DFT results

According to r2SCAN shifted to the HSE06 gap, Li2GdYF8 in I-4 has a refractive index at 589 nm (across c) of 1.46 and a refractive index at 589 nm (along c) of 1.47.
According to hybrid DFT (HSE06), Fr2ZnF6 in Fm-3m has a calculated band gap of 2.08 eV.
At the r2SCAN shifted to the HSE06 gap level, K2MgB4N4H20 in I4_1/a shows a refractive index at 589 nm (across c) of 1.54 and a refractive index at 589 nm (along c) of 1.55.
At the r2SCAN+rVV10 level, Ag2BiGeTe4 in I-42m shows a nearest neighbours (Ge–Te) of 2.63 Å, a nearest neighbours (Ag–Te) of 2.79 Å and a nearest neighbours (Bi–Te) of 3.06 Å.